BaLa2CoO5 (P4/mbm) | r²SCAN | E_form -2.91 eV/atom
TiTa3C4 (Cmmm) | r²SCAN | E_form -0.80 eV/atom
Ba3Mo2O9 (R-3c), Na_i | r²SCAN, against HSE06's band edges | position of the defect's donor level below E_CBM 0.92 eV | depth of the deepest CTL from the closest band edge 0.92 eV
ZrCr47C48 (P-62m) | r²SCAN | E_form 0.10 eV/atom
NiCr2S4 (C2/m) | r²SCAN | net magnetization 0.00 μB per atom
Ti2Mn3Si(10-12) slab (P6_3/mmc) | r²SCAN | workfunction 3.68 eV
Zn2Sn2As3N (C2), (110) surface | r²SCAN | surface formation energy 0.71 J/m²
Bi24PdSb7S48 (P1) | r²SCAN+rVV10 (remark: the magnetic order is undecided) | largest site-resolved magnetic moment 0.35 μ_B | μ0M 0.01 T | energy of the lowest non-ferromagnetic order relative to the ferromagnetic state 0.0 meV per magnetic atom